{"formula": "gaseous TiCl2(OtBu)", "case": "name: (tert-butoxo)dichlorotitanium", "xc": "binary-encounter-Bethe (BEB) theory on Hartree-Fock orbitals with an ωB97M-V threshold", "remark": "not checked against measurements; Hartree-Fock's electronic state may differ from DFT's", "electron-impact TICS at 10 eV [Å²]": 0.316, "electron-impact TICS at 12 eV [Å²]": 0.701, "electron-impact TICS at 15 eV [Å²]": 2.47, "electron-impact TICS at 20 eV [Å²]": 7.16, "electron-impact TICS at 30 eV [Å²]": 13.9, "electron-impact TICS at 50 eV [Å²]": 19.6}
{"formula": "gaseous InO(OH)", "case": "name: hydroxooxoindium", "xc": "binary-encounter-Bethe (BEB) theory on Hartree-Fock orbitals with an ωB97M-V threshold", "remark": "not checked against measurements", "electron-impact TICS at 10 eV [Å²]": 0.134, "electron-impact TICS at 12 eV [Å²]": 0.603, "electron-impact TICS at 15 eV [Å²]": 1.44, "electron-impact TICS at 20 eV [Å²]": 2.90, "electron-impact TICS at 30 eV [Å²]": 4.89, "electron-impact TICS at 50 eV [Å²]": 6.97}
{"formula": "gaseous TiI2", "case": "name: titanium diiodide", "xc": "binary-encounter-Bethe (BEB) theory on Hartree-Fock orbitals with an ωB97M-V threshold", "remark": "not checked against measurements; Hartree-Fock's electronic state may differ from DFT's", "electron-impact TICS at 10 eV [Å²]": 1.17, "electron-impact TICS at 12 eV [Å²]": 3.32, "electron-impact TICS at 15 eV [Å²]": 6.65, "electron-impact TICS at 20 eV [Å²]": 10.5, "electron-impact TICS at 30 eV [Å²]": 14.2, "electron-impact TICS at 50 eV [Å²]": 15.8}
{"formula": "gaseous GeH3(NHtBu)", "case": "name: (tert-butylamino)germane", "xc": "binary-encounter-Bethe (BEB) theory on Hartree-Fock orbitals with an ωB97M-V threshold", "remark": "not checked against measurements", "electron-impact TICS at 10 eV [Å²]": 0.236, "electron-impact TICS at 12 eV [Å²]": 0.565, "electron-impact TICS at 15 eV [Å²]": 2.01, "electron-impact TICS at 20 eV [Å²]": 5.85, "electron-impact TICS at 30 eV [Å²]": 11.6, "electron-impact TICS at 50 eV [Å²]": 16.2}
{"formula": "gaseous MgH(OiPr)", "case": "name: hydrido(isopropoxo)magnesium", "xc": "binary-encounter-Bethe (BEB) theory on Hartree-Fock orbitals with an ωB97M-V threshold", "remark": "not checked against measurements", "electron-impact TICS at 10 eV [Å²]": 0.155, "electron-impact TICS at 12 eV [Å²]": 0.829, "electron-impact TICS at 15 eV [Å²]": 2.27, "electron-impact TICS at 20 eV [Å²]": 5.26, "electron-impact TICS at 30 eV [Å²]": 9.39, "electron-impact TICS at 50 eV [Å²]": 12.6}
{"formula": "gaseous WH2Cl2", "case": "name: dichlorodihydridotungsten", "xc": "binary-encounter-Bethe (BEB) theory on Hartree-Fock orbitals with an ωB97M-V threshold", "remark": "not checked against measurements; Hartree-Fock's electronic state may differ from DFT's", "electron-impact TICS at 10 eV [Å²]": 0.117, "electron-impact TICS at 12 eV [Å²]": 0.316, "electron-impact TICS at 15 eV [Å²]": 1.29, "electron-impact TICS at 20 eV [Å²]": 4.29, "electron-impact TICS at 30 eV [Å²]": 8.05, "electron-impact TICS at 50 eV [Å²]": 10.9}
{"formula": "gaseous Ni(CO)2(PF3)", "case": "name: dicarbonyl(trifluorophosphine)nickel", "xc": "binary-encounter-Bethe (BEB) theory on Hartree-Fock orbitals with an ωB97M-V threshold", "remark": "not checked against measurements; its ionization threshold is unsure; Hartree-Fock's electronic state may differ from DFT's", "electron-impact TICS at 10 eV [Å²]": 0.102, "electron-impact TICS at 12 eV [Å²]": 0.312, "electron-impact TICS at 15 eV [Å²]": 0.788, "electron-impact TICS at 20 eV [Å²]": 2.01, "electron-impact TICS at 30 eV [Å²]": 5.74, "electron-impact TICS at 50 eV [Å²]": 10.0}
{"formula": "gaseous SbH2Me", "case": "name: dihydrido(methyl)antimony", "xc": "binary-encounter-Bethe (BEB) theory on Hartree-Fock orbitals with an ωB97M-V threshold", "remark": "not checked against measurements", "electron-impact TICS at 10 eV [Å²]": 0.204, "electron-impact TICS at 12 eV [Å²]": 0.740, "electron-impact TICS at 15 eV [Å²]": 2.02, "electron-impact TICS at 20 eV [Å²]": 4.13, "electron-impact TICS at 30 eV [Å²]": 6.81, "electron-impact TICS at 50 eV [Å²]": 8.47}
{"formula": "gaseous InBrI", "case": "name: bromoiodoindium", "xc": "binary-encounter-Bethe (BEB) theory on Hartree-Fock orbitals with an ωB97M-V threshold", "remark": "not checked against measurements", "electron-impact TICS at 10 eV [Å²]": 0.224, "electron-impact TICS at 12 eV [Å²]": 1.27, "electron-impact TICS at 15 eV [Å²]": 3.79, "electron-impact TICS at 20 eV [Å²]": 7.17, "electron-impact TICS at 30 eV [Å²]": 10.7, "electron-impact TICS at 50 eV [Å²]": 13.0}
{"formula": "gaseous Si(O)Me", "case": "name: methyloxosilicon", "xc": "binary-encounter-Bethe (BEB) theory on Hartree-Fock orbitals with an ωB97M-V threshold", "remark": "not checked against measurements", "electron-impact TICS at 10 eV [Å²]": 0.101, "electron-impact TICS at 12 eV [Å²]": 0.295, "electron-impact TICS at 15 eV [Å²]": 0.948, "electron-impact TICS at 20 eV [Å²]": 2.50, "electron-impact TICS at 30 eV [Å²]": 4.84, "electron-impact TICS at 50 eV [Å²]": 6.80}
{"formula": "gaseous TaCl2", "case": "name: tantalum dichloride", "xc": "binary-encounter-Bethe (BEB) theory on Hartree-Fock orbitals with an ωB97M-V threshold", "remark": "not checked against measurements; Hartree-Fock's electronic state may differ from DFT's; a ground state's spin is unsure", "electron-impact TICS at 10 eV [Å²]": 0.637, "electron-impact TICS at 12 eV [Å²]": 1.26, "electron-impact TICS at 15 eV [Å²]": 2.84, "electron-impact TICS at 20 eV [Å²]": 5.81, "electron-impact TICS at 30 eV [Å²]": 9.21, "electron-impact TICS at 50 eV [Å²]": 11.5}
{"formula": "gaseous Al(OSiH3)", "case": "name: (siloxo)aluminium", "xc": "binary-encounter-Bethe (BEB) theory on Hartree-Fock orbitals with an ωB97M-V threshold", "remark": "not checked against measurements", "electron-impact TICS at 10 eV [Å²]": 0.223, "electron-impact TICS at 12 eV [Å²]": 0.778, "electron-impact TICS at 15 eV [Å²]": 1.94, "electron-impact TICS at 20 eV [Å²]": 3.99, "electron-impact TICS at 30 eV [Å²]": 6.61, "electron-impact TICS at 50 eV [Å²]": 8.31}